Computed values

C8H4N2O2 (P2_1/c, No. 14) by r2SCAN+rVV10 -> formation energy -0.1 eV per atom
Fe3Ni3Pd2 (Pmmm, No. 47) by r2SCAN -> shear modulus 81.7 GPa, Young's modulus 214 GPa, Poisson ratio 0.31, density 9.39 g/cm³, hydrostatic bulk modulus 188 GPa, universal anisotropy index 0.90
Gd3RhAl3Ge2 (P-62m, No. 189) by r2SCAN -> volume 20 Å³ per atom
KTl3Th2Te6 (C2/m) by r2SCAN+rVV10 -> electrons per atom (filled shells, K 3p) 6.0, band centre from the valence band top (filled shells, K 3p) -13.64 eV, electrons per atom (filled shells, Tl 6s) 1.9, band centre from the valence band top (filled shells, Tl 6s) -4.91 eV, electrons per atom (filled shells, Tl 6p) 1.0, electrons per atom (filled shells, Th 6d) 2.4